Simulation summary

When the (110) surface of Ni4Zn (I4/m) (7.8 Å film) is calculated with r2SCAN meta-GGA, the net magnetization is 0.5 μ_B/atom.

When a (010)-oriented film of MgLa2IrO6 (about 8 Å thick, with Se for the outermost O) is calculated with r2SCAN meta-GGA, the net magnetization is 0.0 μ_B/atom.

When the (001) face of MnPt3Cu (Cmcm) (7.7 Å film) is calculated with r2SCAN meta-GGA (remark: not the ground state), the net magnetization is 0.9 μ_B/atom.

When MnCuFe8Pd4Ni2 (I4/mmm) is calculated with DFT (PBEsol) (remark: doubtful), the net magnetization is 1.5 μ_B/atom.

When Co2V2O7 (C2/m) is calculated with DFT (PBEsol), the net magnetization is 0.5 μ_B/atom.

We ran HSE06 hybrid DFT on the (10-10) face of NiPbF6 (R-3) (4.5 Å film) and found that its net magnetization is 0.2 μ_B/atom.

We ran DFT (PBEsol) on the (10-11) face of mu-W6Fe7 (12.0 Å film) and found that its net magnetization is 0.5 μ_B/atom.

When the (111) face of Cr2Pt6B (Fm-3m) (18.4 Å film) is calculated with MS-PBEl, the net magnetization is 0.8 μ_B/atom.

When a 2D form of CrPS3Te (C2/m) (1 layer) is calculated with HSE06 hybrid DFT, the net magnetization is 0.5 μ_B/atom.

When the (010) face of NaMn3O6 (C2/m) (4.2 Å film) is calculated with DFT (PBEsol), the net magnetization is 1.0 μ_B/atom.

We ran DFT (PBEsol) on CoTeO3 (Pnma) (remark: not the ground state) and found that its net magnetization is 0.6 μ_B/atom.

We ran DFT (PBEsol) on FeCo2NiPd (P-1) and found that its net magnetization is 1.4 μ_B/atom.